First-principles data

Compound & Symmetry & Functional & Result \\
\hline
Al4 Cu3 Ga1 Sr2 & P-4m2, #115 & r2SCAN & wavelength (dip in reflectance) 400 nm; reflectance (dip in reflectance) 44 % \\
Ag1 O8 Sc1 Te2 & Cmmm, #65 & r2SCAN & volume 12.6 Å³/atom \\
CsBiSnTe3 & P21/m & r2SCAN+rVV10 & mean electron mass 0.34 m_e \\
La2Ni3P & Fmmm & r2SCAN & calculated band gap 0.00 eV \\
Al1 Au1 Ca1 Ga1 & C2/m, #12 & r2SCAN & electrons per atom (filled shells, Al 3p) 2.5; band centre from the Fermi level (filled shells, Al 3p) -3.02 eV \\
Au1 Br6 Pa1 & P-1, #2 & r2SCAN+rVV10 & band centre from the valence band top (filled shells, Br 4p) -1.98 eV \\
B2 Nb5 Sn1 & I4/mcm, #140 & r2SCAN & plasma frequency 2.80 eV; rms Fermi velocity 3.35 ×10⁵ m/s; resistivity times mean free path 22.2 ×10⁻¹⁶ Ω m²; lowest plasma frequency 2.78 eV; highest plasma frequency 2.83 eV; resistivity times mean free path along best axis 21.1 ×10⁻¹⁶ Ω m² \\
Ni9IrGe2 & P4/mmm & r2SCAN & magnetisation 0.38 T; spin polarisation at Fermi level -50 % \\